Tl₂PtSnS₄ (No. 140) by r2SCAN+rVV10 => V/N 24.6 Å^3/atom